compound & symmetry & system & functional & remark & result & observed \\
\hline
trigonal BaCa2P2 & No. 164 & - & evGW0@r²SCAN & - & calculated widest gap near the Fermi level 2.502 eV; calculated gap between filled and empty levels 2.502 eV & - \\
LaPO4 & P21/c & neutral La vacancy, 24-atom cell & DFT-LDA & - & net spin moment of the cell 3 μB; largest spin moment on one atom 0.381 μB & - \\
orthorhombic La3Sn2Zn2 & No. 71 & neutral interstitial tin (Sn(i)), relative to the pure elements, supercell of 35 atoms & r²SCAN+SOC & doubtful: it includes the strain energy of another functional's geometry & formation energy 0.04 eV & - \\
tetragonal Co11Pb3Si2 & No. 123 & - & SevenNet-0 (machine-learned potential) & - & volume 12.9 Å³/atom & - \\
trigonal Cl6CsMnV & No. 149 & neutral copper at an interstitial site (Cu(i)), relative to the pure elements, supercell of 27 atoms & DFT (PBEsol) & - & formation energy 0.72 eV & - \\
AuRh2Y4 & - & film, in (10-11) orientation,, roughly 12 angstroms thick, using the ordered phase's crystallographic axes, outermost yttrium atoms replaced by erbium & DFT (PBEsol) & - & net magnetic moment 0.23 μB/atom & - \\
Cu2Pd3O8 & Imm2 & - & MACE-MPA-0 (machine-learned potential) & - & formation energy -0.45 eV/atom & - \\
rhombohedral Bi2CaO6Ti & No. 146 & bismuth-site tin (Sn(Bi)) (3-fold site), substitution level 1/6 & DFT (PBEsol) & - & substitution energy 0.46 eV & - \\
Li2TlAsSe4 & I-42m & - & r2SCAN meta-GGA & - & bulk modulus 26 GPa & - \\
cubic N8UW3 & No. 221 & - & r2SCAN meta-GGA & doubtful & formation energy -0.13 eV/atom & - \\
ZnAl2Se4 & I-42m & (101) surface, 14.6 Å film & HSE06 hybrid DFT & - & calculated smallest direct gap 3.030 eV & bulk ZnAl2Se4 (I-4): band gap = 3.68 eV (single crystal, 10 K, direct, from A exciton series limit, E||c, excitonic reflection spectra) \\
tetragonal Fe3Ni3Pt & No. 107 & - & EV93 & - & net magnetic moment 1.50 μB/atom & - \\
hexagonal CdMgS3Zn & No. 186 & - & r²SCAN+SOC & - & mean electron effective mass 0.20 m_e & - \\
ZnIr2Sn2 & P-3m1 & - & DFT (PBEsol) & - & bulk modulus 159 GPa & - \\
orthorhombic Ag2GeK2Se4 & No. 70 & - & r2SCAN meta-GGA & - & formation energy -0.75 eV/atom & - \\
stannite copper zinc germanium selenide & No. 121 & zinc-site lead (Pb(Zn)), substitution level 1/4 & r2SCAN meta-GGA & - & calculated gap between filled and empty levels 0.000 eV & - \\
Cd2InVAs4 & I-4 & W substituting for V, 1 in 4 & DFT-LDA & doubtful: it includes the strain energy of another functional's geometry & substitution energy 1.07 eV & - \\
trigonal Ga2Mn2Sn & No. 164 & (10-10)-oriented surface, t_film = 3.8 Å & DFT (PBEsol) & - & surface energy 1.56 J/m2 & - \\
monoclinic ordered In0.5Al0.5P0.5As0.5 & No. 8 & - & HSE06@PBE & - & calculated widest gap near the Fermi level 1.843 eV; calculated gap between filled and empty levels 1.843 eV & - \\
trigonal Ag5Bi2O6 & No. 162 & silver-site manganese (Mn(Ag)) (3-fold site), substitution level 1/15 & r2SCAN meta-GGA & - & lattice constant a 6.022 Å; lattice constant c 6.598 Å; mean distance from the doped site to its 3 nearest neighbours 1.701 Å; change in volume per atom 0.409 % & - \\
Ti3Ga & Pm-3n & neutral Ti vacancy, 32-atom cell & r2SCAN meta-GGA & - & density of states within about 0.4 eV of the Fermi level 1.200 states/eV per atom & - \\
tetragonal Ni2RuW & No. 123 & - & HSE06 hybrid DFT & - & density of states within about 0.4 eV of the Fermi level 0.509 states/eV per atom; shear modulus (Hill average) 137.9 GPa; Young's modulus (Hill average) 357.8 GPa; elastic constant C11 434.1 GPa; elastic constant C12 269.8 GPa; elastic constant C13 210.7 GPa & - \\
cubic N4NbTi3 & No. 221 & titanium-site iron (Fe(Ti)), substitution level 1/12 & HISS & doubtful & net spin moment of the cell 3.548 μB & - \\
tetragonal Cu3GaGe4La2 & No. 115 & germanium-site indium (In(Ge)) (site 1 of 3), substitution level 1/16 & PET-MAD-S 1.6 (machine-learned potential) & - & substitution energy 0.21 eV & - \\
monoclinic Cs2S4Sn2Sr & No. 12 & (100)-oriented surface, t_film = 7.9 Å & r2SCAN meta-GGA & - & ionization energy 4.82 eV & - \\
triclinic LiCN4H2O & No. 2 & - & rVV10 & - & calculated band gap 4.20 eV & - \\
ZnAl2O4 & Cmcm & - & v2-sregTM & - & hole mass (harmonic mean over directions) 1.460 m_e & - \\
rhombohedral CGePb2 & No. 160 & (11-20)-oriented surface, t_film = 8.1 Å & r2SCAN meta-GGA & - & electron affinity 3.82 eV & - \\
hexagonal C3MoSi2 & No. 186 & neutral vacant carbon site (Va(C)) (next to 4 Si), cell size N_atoms = 48 & DFT (PBEsol) & - & density of states within about 0.4 eV of the Fermi level 0.333 states/eV per atom & - \\
orthorhombic MoSiV2 & No. 40 & (110)-oriented surface, t_film = 9.6 Å & HSE06 hybrid DFT & - & work function 4.07 eV & - \\
tetragonal Pt2Rh & No. 141 & (001)-oriented surface, t_film = 5.8 Å & DFT (PBEsol) & - & work function 5.54 eV & - \\
monoclinic AsSc3Te3 & No. 11 & - & MS-PBEl & doubtful: it includes the strain energy of another functional's geometry & formation energy -1.29 eV/atom & - \\